Simulation summary

* KH2OCl [#51]: MACE-MPA-0+D3(BJ) (machine-learned potential) arithmetic mean of the Voigt and Reuss shear moduli 5.45 GPa, isotropic Young's modulus in the Voigt–Reuss–Hill (VRH) scheme 14.76 GPa, polycrystalline Poisson's ratio ν (Hill average) 0.354, v_L (polycrystal) 3.791 km/s, shear sound speed (polycrystalline) 1.801 km/s, Debye temperature Θ_D from the average sound velocity 228.9 K
* Pt2In3 [#164], uniaxial [11-20] strain of -3%: DFT-r2SCAN mean transverse normal strain 1.144 %
* MnPd5Bi [#123], spin-parallel state: DFT-PBEsol net spin moment 0.64 Bohr magnetons per atom
* C18H8N4O2 [C2/m], at 1.5 GPa: rVV10 m_h* (harmonic average over directions) 1.726 mₑ
* La3Cu4Ge4 [#217]: DFT-HSE06 (remark: doubtful: it includes the strain energy of another functional's geometry) formation energy from the elements -0.48 eV atom⁻¹
* Cr2GaN [#160], ferromagnetic configuration: PBEsol+SOC net spin moment 0.15 Bohr magnetons per atom
* Pb3CdSe4 [Amm2]: DFT-r2SCAN median photon energy of the optical transitions 3.121 eV
* HfPt4Se7Te3 [P3m1]: rev-vdW-DF2 average volume per atom 23.1 Å³ per atom
* post-perovskite ZnGeO3: DFT-PBEsol formation energy from the elements -1.50 eV atom⁻¹
* Mg2Al2Se5 [#164], at a pressure of 3 GPa: rev-vdW-DF2 conduction-band effective mass 0.17 mₑ
* Sr3BiO6 [#148], +1% uniaxial deformation along [0001], cell otherwise fixed: DFT-r2SCAN mean nearest-neighbor separation 2.220 angstrom, min. Bi–1NN distance 2.106 angstrom, longest center-to-vertex distance in the Bi coordination polyhedron 2.106 angstrom
* PoSe2 [#12]: HSE06+D3(BJ) calculated direct band gap 0.882 eV, arithmetic mean of the Voigt and Reuss shear moduli 24.67 GPa, isotropic Young's modulus in the Voigt–Reuss–Hill (VRH) scheme 61.58 GPa, polycrystalline Poisson's ratio ν (Hill average) 0.248